First-principles data

formula, system, functional, remark, forward barrier relative to the initial state of the path [eV], "overall activation energy (maximum energy increase from any state to any later state, including desorption) [eV]"
(101) face of α-cristobalite (SiO2) bearing 4.9 single silanols (≡Si–OH) per square nanometre, "reaction Sn-O-H* + Zr(NMe2)4 → Sn-O-Zr(NMe2)3* + HNMe2 (next cycle's ligand exchange; following O-H* + SnCl4 → O-SnCl3* + HCl and then O-SnCl3* + H2O → O-SnCl2(OH)* + HCl and then O-SnCl2(OH)* + H2O → O-SnCl(OH)2* + HCl and then O-SnCl(OH)2* + H2O → O-Sn(OH)3* + HCl; the grafted Sn is bonded to one O and one OH of the surface), computational cell spanning 1.63 nm^2", r2SCAN+rVV10, this method missed its lab check on barriers; no saddle was found; the barrier from the intact adsorbed state is unknown; the starting surface has a lower form, 0.00, 1.24